Computed values

When Zn5S2Se2Te [R3m] (+3% biaxial strain in the (10-10) plane) is calculated with DFT (r2SCAN), the lowest Γ-point phonon frequency excluding acoustic modes (imaginary reported as negative) is 36.39 1/cm.
We ran DFT (PBEsol) on Ti5Ga [Cmmm] (+2% uniaxial strain along [001]) and found that its lowest Γ-point phonon frequency excluding acoustic modes (imaginary reported as negative) is 155.6 1/cm.